According to DFT-r2SCAN, an O atom (bonded to 2 In and 2 Zn; 3.32 Å from the defect) at an O vacancy (charge 0; the missing O was bonded to 2 In and 2 Zn; nearest metals Zn at 1.7 Å, In at 1.8 Å, In at 2.1 Å, Zn at 2.3 Å and Zn at 3.0 Å) in amorphous In-Zn oxide (In:Zn = 1:1) (remark: not checked against measurements; a learned potential made the glass; with the core hole its sign may differ) has an initial-state O 1s binding-energy shift (relative to its element's mean in the defect-free film) of -0.15 eV and an initial-state O 1s binding-energy shift (relative to the same atom without the defect) of 0.05 eV.
At the DFT-r2SCAN level, an O atom (bonded to 3 Ga; 3.76 Å from the defect) at interstitial H (charge -1; as a hydroxyl; nearest metals Ga at 2.6 Å, In at 2.7 Å, Ga at 2.8 Å, Ga at 2.9 Å and Ga at 3.2 Å) in amorphous indium gallium oxide with an atomic In:Ga ratio of 1:5 (remark: not checked against measurements; a learned potential made the glass; metals trap two of the electrons, and in HSE06 such forms are almost never as stable as charge +1; includes a lasting rearrangement of the glass; without the cell's charged background, about 0.2 eV higher per unit of positive charge; with the core hole its sign may differ) shows an initial-state O 1s binding-energy shift (relative to its element's mean in the defect-free film) of 0.16 eV and an initial-state O 1s binding-energy shift (relative to the same atom without the defect) of 0.15 eV.
According to DFT-r2SCAN, interstitial H (charge +1) in amorphous phase of In-Ga-Zn-O with 1:4:1 cation stoichiometry (remark: not checked against measurements; a learned potential made the glass; without the cell's charged background, about 0.2 eV higher per unit of positive charge; with the core hole its sign may differ; some sites include a lasting rearrangement of the glass) has an initial-state O 1s binding-energy shift (averaged over the O other than a hydroxyl's within 4 Å of the defect, relative to the same atoms without it, mean over 32 sites) of 0.14 eV, an initial-state O 1s binding-energy shift (averaged over the O other than a hydroxyl's within 4 Å of the defect, relative to the same atoms without it, lowest of 32 sites) of 0.01 eV and an initial-state O 1s binding-energy shift (averaged over the O other than a hydroxyl's within 4 Å of the defect, relative to the same atoms without it, highest of 32 sites) of 0.22 eV.
At the DFT-r2SCAN level, an O atom (bonded to 3 In and 1 Zn; 3.32 Å from the defect) at an O vacancy with one H 2.6 Å away (charge -1; as H on metal; the missing O was bonded to 3 In; the metals nearest to the vacant site are In at 1.9 Å, In at 2.2 Å, In at 2.3 Å, In at 2.9 Å and Zn at 3.2 Å) in amorphous phase of In-Ga-Zn-O with 10:1:1 cation stoichiometry (remark: not checked against measurements; a learned potential made the glass; it may ionize in a larger cell; metals trap two of the electrons, and in HSE06 such forms are almost never as stable as charge +1; without the cell's charged background, about 0.2 eV higher per unit of positive charge; with the core hole its sign may differ) shows an initial-state O 1s binding-energy shift (relative to its element's mean in the defect-free film) of -0.39 eV and an initial-state O 1s binding-energy shift (relative to the same atom without the defect) of -0.07 eV.
According to DFT-r2SCAN, an O atom (bonded to 3 Ga; 2.47 Å from the defect) at an O vacancy holding one H (charge +1; as H on metal; the missing O was bonded to 3 Ga; nearest metals Ga at 1.6 Å, Ga at 2.2 Å, Ga at 2.7 Å, Zn at 3.2 Å and Ga at 3.5 Å) in amorphous gallium zinc oxide with an atomic Ga:Zn ratio of 2:1 (remark: not checked against measurements; a learned potential made the glass; without the cell's charged background, about 0.2 eV higher per unit of positive charge; with the core hole its sign may differ) has an initial-state O 1s binding-energy shift (relative to its element's mean in the defect-free film) of 0.41 eV and an initial-state O 1s binding-energy shift (relative to the same atom without the defect) of -0.33 eV.
At the DFT-r2SCAN level, an O atom (bonded to 1 Ga and 2 Zn; 2.93 Å from the defect) at an O vacancy with one H 3.9 Å away (charge -1; as H on metal; the missing O was bonded to 4 Zn; the metals nearest to the vacant site are Zn at 1.6 Å, Zn at 1.8 Å, Zn at 1.9 Å, Zn at 2.1 Å and Zn at 2.9 Å) in amorphous gallium zinc oxide with an atomic Ga:Zn ratio of 1:2 (remark: not checked against measurements; a learned potential made the glass; it may ionize in a larger cell; metals trap two of the electrons, and in HSE06 such forms are almost never as stable as charge +1; without the cell's charged background, about 0.2 eV higher per unit of positive charge; with the core hole its sign may differ) shows an initial-state O 1s binding-energy shift (relative to its element's mean in the defect-free film) of -0.64 eV and an initial-state O 1s binding-energy shift (relative to the same atom without the defect) of -0.23 eV.
At the DFT-r2SCAN level, an O atom (bonded to 4 In; 3.92 Å from the defect) at an O vacancy with one H 3.7 Å away (charge -1; as H on metal; the missing O was bonded to 4 In; the metals nearest to the vacant site are Ga at 1.7 Å, In at 1.7 Å, In at 1.8 Å, In at 3.2 Å and Zn at 3.6 Å) in amorphous phase of In-Ga-Zn-O with 4:1:1 cation stoichiometry (remark: not checked against measurements; a learned potential made the glass; it may ionize in a larger cell; metals trap two of the electrons, and in HSE06 such forms are almost never as stable as charge +1; without the cell's charged background, about 0.2 eV higher per unit of positive charge; with the core hole its sign may differ) shows an initial-state O 1s binding-energy shift (relative to its element's mean in the defect-free film) of 0.25 eV and an initial-state O 1s binding-energy shift (relative to the same atom without the defect) of 0.17 eV.
At the DFT-r2SCAN level, an O atom (bonded to 1 In, 1 Ga and 2 Zn; to 1 In, 1 Ga and 1 Zn without the defect; 2.96 Å from the defect) at an O vacancy with one H 2.7 Å away (charge -1; as H on metal; the missing O was bonded to 2 In and 1 Ga; the metals nearest to the vacant site are In at 1.5 Å, Ga at 1.7 Å, In at 2.9 Å, Zn at 3.2 Å and In at 3.3 Å) in amorphous In-Ga-Zn oxide (In:Ga:Zn = 3:1:1) (remark: not checked against measurements; a learned potential made the glass; metals trap two of the electrons, and in HSE06 such forms are almost never as stable as charge +1; includes a lasting rearrangement of the glass; without the cell's charged background, about 0.2 eV higher per unit of positive charge; with the core hole its sign may differ) shows an initial-state O 1s binding-energy shift (relative to its element's mean in the defect-free film) of -0.06 eV and an initial-state O 1s binding-energy shift (relative to the same atom without the defect) of -0.22 eV.
At the DFT-r2SCAN level, an O atom (bonded to 4 In; 2.71 Å from the defect) at interstitial H (charge -1; as a hydroxyl; nearest metals In at 2.4 Å, In at 2.7 Å, In at 2.8 Å, In at 2.8 Å and Zn at 3.2 Å) in amorphous indium zinc oxide with an atomic In:Zn ratio of 5:1 (remark: not checked against measurements; a learned potential made the glass; it may ionize in a larger cell; metals trap two of the electrons, and in HSE06 such forms are almost never as stable as charge +1; includes a lasting rearrangement of the glass; without the cell's charged background, about 0.2 eV higher per unit of positive charge; with the core hole its sign may differ) shows an initial-state O 1s binding-energy shift (relative to its element's mean in the defect-free film) of 0.27 eV and an initial-state O 1s binding-energy shift (relative to the same atom without the defect) of -0.01 eV.
According to DFT-r2SCAN, an O atom (bonded to 2 In, 1 Ga and 1 Zn; 3.26 Å from the defect) at an O vacancy (charge +2; the missing O was bonded to 1 In, 1 Ga and 1 Zn; nearest metals In at 2.2 Å, Ga at 2.5 Å, Zn at 2.7 Å, Zn at 2.7 Å and In at 3.5 Å) in amorphous phase of In-Ga-Zn-O with 3:2:1 cation stoichiometry (remark: not checked against measurements; a learned potential made the glass; without the cell's charged background, about 0.2 eV higher per unit of positive charge; with the core hole its sign may differ) has an initial-state O 1s binding-energy shift (relative to its element's mean in the defect-free film) of 0.69 eV and an initial-state O 1s binding-energy shift (relative to the same atom without the defect) of 0.07 eV.
According to DFT-r2SCAN, an O atom (bonded to 2 Ga and 1 Zn; 2.87 Å from the defect) at an O vacancy holding one H (charge -1; as H on metal; the missing O was bonded to 3 Ga; nearest metals Ga at 1.6 Å, Ga at 1.7 Å, Ga at 2.2 Å, Ga at 3.2 Å and Ga at 3.3 Å) in amorphous gallium zinc oxide with an atomic Ga:Zn ratio of 5:1 (remark: not checked against measurements; a learned potential made the glass; metals trap two of the electrons; without the cell's charged background, about 0.2 eV higher per unit of positive charge; with the core hole its sign may differ) has an initial-state O 1s binding-energy shift (relative to its element's mean in the defect-free film) of -0.27 eV and an initial-state O 1s binding-energy shift (relative to the same atom without the defect) of -0.11 eV.
At the DFT-r2SCAN level, an O atom (bonded to 2 In and 2 Zn; 2.84 Å from the defect) at an O vacancy holding two H (charge 0; as two H on metals; the missing O was bonded to 1 In and 2 Zn; nearest metals Zn at 2.0 Å, In at 2.1 Å, Zn at 2.3 Å, In at 3.4 Å and In at 3.4 Å) in amorphous In-Zn oxide (In:Zn = 2:1) (remark: not checked against measurements; a learned potential made the glass; with the core hole its sign may differ) shows an initial-state O 1s binding-energy shift (relative to its element's mean in the defect-free film) of 0.05 eV and an initial-state O 1s binding-energy shift (relative to the same atom without the defect) of 0.02 eV.
At the DFT-r2SCAN level, an O atom (bonded to 1 In, 1 Ga and 1 Zn; 3.55 Å from the defect) at an O vacancy holding two H (charge +2; as one H on metal and a hydroxyl; the missing O was bonded to 2 Ga and 1 Zn; nearest metals Ga at 1.6 Å, Zn at 2.7 Å, Ga at 2.8 Å, Ga at 2.8 Å and Ga at 3.1 Å) in amorphous phase of In-Ga-Zn-O with 1:2:1 cation stoichiometry (remark: not checked against measurements; a learned potential made the glass; without the cell's charged background, about 0.2 eV higher per unit of positive charge; with the core hole its sign may differ) shows an initial-state O 1s binding-energy shift (relative to its element's mean in the defect-free film) of -0.21 eV and an initial-state O 1s binding-energy shift (relative to the same atom without the defect) of 0.23 eV.
At the DFT-r2SCAN level, an O atom (bonded to 3 In and 1 Zn; 3.97 Å from the defect) at an O vacancy holding one H (charge -1; as H on metal; the missing O was bonded to 2 In and 1 Zn; nearest metals Zn at 1.9 Å, In at 2.1 Å, In at 2.2 Å, Zn at 2.6 Å and Zn at 2.9 Å) in amorphous In-Zn oxide (In:Zn = 1:3) (remark: not checked against measurements; a learned potential made the glass; it may ionize in a larger cell; metals trap two of the electrons, and in HSE06 such forms are almost never as stable as charge +1; without the cell's charged background, about 0.2 eV higher per unit of positive charge; with the core hole its sign may differ) shows an initial-state O 1s binding-energy shift (relative to its element's mean in the defect-free film) of -0.13 eV and an initial-state O 1s binding-energy shift (relative to the same atom without the defect) of -0.03 eV.
At the DFT-r2SCAN level, an O atom (bonded to 1 In, 1 Ga and 2 Zn; 2.75 Å from the defect) at interstitial H (charge -1; as a hydroxyl; nearest metals In at 2.4 Å, In at 2.6 Å, Zn at 2.6 Å, Zn at 2.8 Å and Ga at 2.9 Å) in InGaZnO₄ quenched into the amorphous state at 270 K ps⁻¹ (remark: not checked against measurements; a learned potential made the glass; it may ionize in a larger cell; metals trap two of the electrons, and in HSE06 such forms are almost never as stable as charge +1; includes a lasting rearrangement of the glass; without the cell's charged background, about 0.2 eV higher per unit of positive charge; with the core hole its sign may differ) shows an initial-state O 1s binding-energy shift (relative to its element's mean in the defect-free film) of 0.20 eV and an initial-state O 1s binding-energy shift (relative to the same atom without the defect) of -0.07 eV.
At the DFT-r2SCAN level, an O atom (bonded to 3 In and 1 Ga; to 3 In without the defect; 2.85 Å from the defect) at interstitial H (charge +1; as a hydroxyl; nearest metals Ga at 2.5 Å, In at 2.6 Å, Ga at 2.6 Å, Ga at 2.7 Å and In at 2.8 Å) in amorphous In-Ga oxide (In:Ga = 1:1) (remark: not checked against measurements; a learned potential made the glass; includes a lasting rearrangement of the glass; without the cell's charged background, about 0.2 eV higher per unit of positive charge; with the core hole its sign may differ) shows an initial-state O 1s binding-energy shift (relative to its element's mean in the defect-free film) of 0.40 eV and an initial-state O 1s binding-energy shift (relative to the same atom without the defect) of 0.93 eV.